formula; symmetry; case; method; remark; substitution energy [eV]
ordered Mg₀.₂₅Cd₀.₅Zn₀.₂₅Te; R3m; substitutional Sb impurity at the Te site (next to 1 Cd and 3 Zn), 1 out of 16; PET-OMat-S (machine-learned potential); -; 1.2
MnP-type palladium monosilicide; -; substitutional Cu impurity at the Pd site, 1 out of 16; HSE06; doubtful: it includes the strain energy of another functional's geometry; 1.7
SrRhGeSi₂; I4mm; substitutional Ga impurity at the Si site, 1 out of 10; r²SCAN; -; 0.0
monoclinic Pt₃Si; -; substitutional Al impurity at the Si site, 1 out of 8; r2SCAN+SOC; doubtful: it includes the strain energy of another functional's geometry; -0.7